Computed values

low-density a-InGaZnO4 (ρ = 5.53 g/cm³), O atom (bonded to 2 In and 1 Zn at 1.93 to 2.11 Å), defect-free, quenched sample 3
functional: HSE06 on r2SCAN geometries
remark: such values missed their lab check; a learned potential made the glass
¹⁷O NMR quadrupolar coupling parameter C_Q: 5.46 MHz